Calculated properties

crystal	space group	functional	remark	lowest q = 0 optical phonon frequency ν_opt (minus sign if imaginary) [cm^-1]
orthorhombic BaCuMnSe3	Cmcm, #63	MACE-MPA-0 (machine-learned potential)	-	26.15
monoclinic B4PAs2Sb	Cm, #8	PBEsol	-	114.8
monoclinic Au8CuGe2	C2/m, #12	r²SCAN	-	24.35
RbAlS2	Ama2	SevenNet-0+D3(BJ) (machine-learned potential)	-	38.19
cubic TaRuCoGa	F-43m, #216	r²SCAN	-	176.3
Rh4Cu	I4/m	MACE-MPA-0 (machine-learned potential)	-	127.0
tetragonal AuCu8	I4/mmm, #139	PET-OMAD-S (machine-learned potential)	-	106.4
orthorhombic La5P4As	Immm, #71	PBEsol	-	68.89
orthorhombic LaPtGa2	Cmcm, #63	PBEsol	-	57.99
trigonal La2Pd6Sn	P-3m1, #164	PET-OMAD-S (machine-learned potential)	-	68.97
B2NP	Pmc21	PBEsol	-	241.9
HgInPSe	R3m	PET-OMat-S (machine-learned potential)	-	32.03
tetragonal Ti4NbGe3	I4/mcm, #140	PBEsol	-	107.5
cubic NbMnRuIr	F-43m, #216	PBEsol	-	176.1
trigonal Ta2W3Mo4	P-3m1, #164	PET-OMat-S (machine-learned potential)	-	113.3
hexagonal Y3RhIn2Al3	P-62m, #189	PBEsol	-	103.6
Nb2Rh3Zn	P4/mmm	SevenNet-l3i5 (machine-learned potential)	-	62.28
orthorhombic Hf2Pd2Au	Cmcm, #63	PET-MAD-S 1.6 (machine-learned potential)	doubtful	62.83
orthorhombic Pb4CdS5	Immm, #71	PBEsol	-	-40.82
monoclinic Sr3Pd2Ge4	C2/m, #12	PBEsol	-	61.50
orthorhombic HfTiSi4	F222, #22	PET-OMAD-S (machine-learned potential)	-	139.3
In3GaP3Sb	Amm2	PET-OMat-S (machine-learned potential)	-	45.37
tetragonal Co4NiIn5	P4/mmm, #123	PBEsol	-	60.68
MgPb4S2Se3	R3m	PBEsol	-	34.31
PdNi3	P4/mmm	PBEsol	-	127.0
tetragonal Ru2PtNiAl4	P4/mmm, #123	PET-OMat-S (machine-learned potential)	-	79.46
Cu2InAlTe4	I-42m	PET-OMAD-S (machine-learned potential)	-	47.14
Rh2In9	P21/c	PBEsol	-	23.94
orthorhombic ZrNiB4	Cmmm, #65	PBEsol	-	158.6
rhombohedral V3Ru2Ga2	R-3m, #166	PET-OMAD-S (machine-learned potential)	-	129.9
orthorhombic Ta3W2Mo3	Immm, #71	PET-OMat-S (machine-learned potential)	-	87.30
BeCdSe2	Pna21	PET-OMat-S (machine-learned potential)	-	47.58